Simulation summary

formula & space group & functional & result \\
\hline
La2Rh4Sn3Bi & P-4m2 & r2SCAN & unscreened plasma frequency 3.58 eV; root mean square (RMS) electron velocity on the Fermi surface 4.30 ×10⁵ m/s; electrical resistivity times electron MFP 17.2 ×10⁻¹⁶ Ω m²; minimum unscreened plasma frequency 2.04 eV; maximum plasma energy ħω_p 4.14 eV; electrical resistivity times electron mean free path (ρ·λ) for transport along the best axis 12.9 ×10⁻¹⁶ Ω m² \\
Ba2Rh2Cu & Immm & r2SCAN & enthalpy of formation -0.14 eV atom⁻¹ \\
C12H20N14Ni & P-1 & r²SCAN+rVV10 shifted to the HSE06 gap & lowest photon energy with direct absorption coefficient α_dir ≥ 1 μm⁻¹ 3.52 eV; calculated absorption threshold measured from the band-gap energy 0.21 eV; lowest photon energy with direct absorption coefficient α_dir ≥ 10 μm⁻¹ 3.96 eV; direct absorption coefficient at 589 nm 0.00 per μm; photovoltaic efficiency limit of a 0.5 μm film from direct optical transitions 1.3 % \\
BeSiSb2 & I-42d & r²SCAN+rVV10 & number of 3p electrons per silicon atom in filled states 2.7; number of 5s electrons per antimony atom in filled states 1.4; Sb 5s-band center vs. VBM (occupied states) -9.88 eV; number of 5p electrons per antimony atom in filled states 3.3; Sb 5p-band center vs. VBM (occupied states) -3.29 eV \\
Pu2Ir3Si & R-3m & r2SCAN & calculated band gap in the presence of spin-orbit coupling 0.00 eV \\
Li2Ba4Cd3As6 & Cmcm & r²SCAN+rVV10 & average Bader volume of Li 4.0 Å³; average Bader volume of Ba 27.3 Å³; average Bader volume of Cd 23.7 Å³; average Bader volume of As 35.3 Å³ \\
RbCrI3 & C2/c & r²SCAN+U+rVV10 & C44 0.5 GPa; C55 7.0 GPa; C66 8.1 GPa; C15 -3.3 GPa; C25 0.4 GPa; C35 3.6 GPa \\
Sr2NiPtAl4 & Amm2 & r2SCAN & unscreened plasma frequency 3.90 eV; root mean square (RMS) electron velocity on the Fermi surface 5.16 ×10⁵ m/s; electrical resistivity times electron MFP 17.9 ×10⁻¹⁶ Ω m²; minimum unscreened plasma frequency 3.29 eV; maximum plasma energy ħω_p 4.51 eV; electrical resistivity times electron mean free path (ρ·λ) for transport along the best axis 14.1 ×10⁻¹⁶ Ω m² \\
FrCuS & Cmcm & HSE06 & calculated E_g^dir 2.60 eV; calculated band gap in the presence of spin-orbit coupling 2.57 eV; calculated direct band gap with SOC 2.57 eV \\
Y2Rh2Ga & Immm & r2SCAN & interband contribution to ε_2 at 0.5 eV 66; interband contribution to ε_2 at 0.75 eV 45; interband contribution to ε_2 at 1 eV 30; interband contribution to ε_2 at 1.25 eV 17; interband contribution to ε_2 at 1.5 eV 16; interband contribution to ε_2 at 2 eV 14 \\
C8H8BF2LiN2O4 & P2_1/m & r²SCAN+rVV10 shifted to the HSE06 gap & refractive index extrapolated to infinite wavelength 1.55; optical permittivity ε_opt 2.41; RI at 589 nm 1.57; optical anisotropy Δn in the long-wavelength limit 0.211; Δn at 589 nm 0.223; Abbe number (ν_d) 60 \\
C14H14CoN8O2 & P2_1/c & r²SCAN+rVV10 & magnitude of C_Q(O) 11.4 MHz; highest-frequency O NQR line 3.36 MHz \\